Computed values

At the DD-PBE0 on HSE06 geometries level, the Pt$_{\mathrm{Al}}$ defect in AlN (aluminum nitride) (charge +2, spin 1/2, about Cs symmetry, nucleus: Al with 4 N at 1.86 to 1.90 Å, 3.23 Å from the atom with the most spin, mean of 2 alike) shows a quadrupole coupling eQVzz/h of ²⁷Al of 5.85 MHz and a net spin on the atom (in its Voronoi cell) of 0.011 electrons.

According to PBEsol on HSE06 geometries, the Zr$_{\mathrm{Al}}$-Y$_{\mathrm{Al}}$ complex in alpha-alumina in R$\bar{3}$c (charge -1, spin 1, about C1 symmetry, nucleus: Al with 6 O at 1.73 to 2.05 Å, 3.64 Å from the atom with the most spin) has a quadrupole coupling eQVzz/h of ²⁷Al of -10.6 MHz and a net spin on the atom (in its Voronoi cell) of 0.005 electrons.